[PBEsol on HSE06 geometries] AsGa, As-on-Ga antisite defect next to a substitutional Be impurity at the Ga site (AsGa–BeGa), charge 0, spin 1/2, about Cs symmetry, nucleus: Ga with 4 As at 2.45 to 2.46 Å, 10.14 Å from the atom with the most spin (remark: the isotropic part lacks core polarization): isotropic ⁶⁹Ga hyperfine coupling a = 73.6 MHz, axial ⁶⁹Ga hyperfine coupling b (A∥ = a + 2b) = 1.94 MHz
[r2SCAN] N at the Σ3 (111)[1-10] symmetric tilt grain boundary of bcc Ta, minimum-energy interstitial configuration, one solute per 0.76 nm² (remark: this method missed its lab check): segregation energy from an interstitial site in bulk Ta (negative if bound) = -0.67 eV
[r2SCAN+rVV10] otherwise H-covered 3C-SiC(001)-2×1, reaction SiH3* + H* → SiH2* + H2(g) (elimination from an adsorbed fragment; the group's H leaves with the other site's H) at the two atoms of one dimer (Si-SiH3 and Si-H), 1.52 nm² cell: H-H distance at the transition state (a bond that the reaction forms) = 0.82 Å, Si-H distance at the transition state (a bond that the reaction breaks, shorter of two) = 2.16 Å, Si-H distance at the transition state (a bond that the reaction breaks, longer of two) = 2.34 Å, lower bound on the transition state's imaginary frequency = 254 cm-1
[HISS] baddeleyite-type HfO2, substitutional Al impurity at the Hf site next to a vacant O site (AlHf–VO), O sublattice position coordinated by 3 Hf atoms, mean separation 2.08 Å, total spin magnetization 1 μB (charge state 0), 0 μB (charge state -1), metastable state of the -1 defect (remark: this method missed its lab check): transition level above valence band (0/-1) = 5.57 eV, transition level below conduction band (0/-1) = 1.01 eV
[PBEsol on rescaled r2SCAN geometries] tetragonal NTi2 (space group P42/mnm), S_{i} migration, at the energy minimum S displaces one N atom and sits on its lattice site (remark: not checked against measurements; the lowest interstitial has a host atom off its site, which may take a high barrier to reach; in the undisturbed crystal it would dissolve less, bind to vacancies more strongly and perhaps move faster; reaching this path from the most stable site may cost more): migration barrier for diffusion in three dimensions (without zero-point energy) = 2.86 eV, migration barrier for diffusion in three dimensions (with zero-point energy from r2SCAN) = 2.85 eV
[r2SCAN+rVV10 on rescaled rev-vdW-DF2 geometries] Rh in place of one Ir atom 1.8 Å below the Ir(100) surface (remark: the same calculation in rev-vdW-DF2 missed its lab check on pure metals; the real surface reconstructs, unlike this one): substitution energy (Rh taken from solid Rh, Ir returned to solid Ir) = -0.07 eV, segregation energy (from the like site 3.8 Å deep, negative if this site is favored) = 0.03 eV
[r2SCAN ΔSCF on HSE06 geometries] GaN(0001)–Al2O3 interface structure, N atom (bonded to 3 N at 1.52 to 1.54 Å; 0.2 Å from the defect's centre; 6.0 Å into the GaN from the interface at the Ga face (0001) of GaN) at a Ga vacancy (charge +3; 6.1 Å into the GaN from the interface at the Ga face (0001) of GaN) in a stack (remark: atoms' shifts narrowly missed their lab check; one small model of the interface; the glass has partly ordered; atoms move off their sites): core-level N 1s binding-energy shift (relative to the mean line inside the GaN without the defect) = 4.93 eV
[HSE06] MgO, substitutional Al impurity at the Mg site next to a substitutional B impurity at the Mg site (AlMg–BMg), charge +1, spin 1/2, about Cs symmetry, nucleus: B with 3 O at 1.53 Å and 3 Mg at 2.53 Å, part of the defect and with the most spin (remark: in a test radical the isotropic part was over 25% off the all-electron value): isotropic ¹¹B hyperfine coupling a = 656 MHz, axial ¹¹B hyperfine coupling b (A∥ = a + 2b) = 38.2 MHz